Computed values

At the PW91 level, a 2D slab of Cr3Se4 (+1% uniaxial strain along the shortest lattice vector) shows a net magnetic moment μ of 1.43 μB/atom.

At the r²SCAN level, NiZrO3 (R3c, rhombohedral) shows a net magnetic moment μ of 0.00 μB/atom.